r²SCAN with a full core hole predicts that an O atom (neighbours Zn at 1.98 Å (which has 4 O), In at 2.10 Å (4 O), Zn at 2.11 Å (4 O), In at 2.17 Å (5 O); 2.49 Å from the defect) at an O vacancy (charge +2; the missing O was bonded to 1 In, 1 Ga and 1 Zn; nearest metals Ga at 2.1 Å, In at 2.5 Å, Zn at 2.5 Å, In at 3.3 Å and Ga at 3.4 Å) in low-density amorphous InGaZnO4 (4.75 g/cm³) (remark: such values missed their lab check; a learned potential made the glass) has a shift of the onset of the O K-edge absorption (relative to the same atom without the defect) of 0.07 eV and a shift of the centroid of the O K-edge absorption (relative to the same atom without the defect) of -0.35 eV.

r²SCAN with a full core hole gives an O atom (neighbours Ga at 1.89 Å (which has 5 O), Ga at 1.90 Å (4 O), Zn at 2.02 Å (4 O), Zn at 2.09 Å (4 O); 3.89 Å from the defect) at an O vacancy (charge +2; the missing O was bonded to 2 Ga and 2 Zn; nearest metals Ga at 2.1 Å, Ga at 2.3 Å, Zn at 2.4 Å, Zn at 2.7 Å and Ga at 3.6 Å) in a-Ga-Zn-O (cation ratio Ga:Zn = 2:1) (remark: such values missed their lab check; a learned potential made the glass) a shift of the onset of the O K-edge absorption (relative to the same atom without the defect) of 0.67 eV and a shift of the centroid of the O K-edge absorption (relative to the same atom without the defect) of 0.12 eV.

r²SCAN with half a core hole gives an O atom (neighbours In at 2.05 Å (which has 6 O), In at 2.12 Å (6 O), In at 2.17 Å (6 O), In at 2.65 Å (5 O); 2.75 Å from the defect) at an O vacancy (charge 0; the missing O was bonded to 2 In and 1 Ga; nearest metals In at 1.6 Å, Ga at 1.7 Å, In at 2.6 Å, In at 3.3 Å and In at 3.6 Å) in a-In-Ga-O (cation ratio In:Ga = 2:1) (remark: such values missed their lab check; a learned potential made the glass) a shift of the onset of the O K-edge absorption (relative to the same atom without the defect) of -0.45 eV and a shift of the centroid of the O K-edge absorption (relative to the same atom without the defect) of -0.13 eV.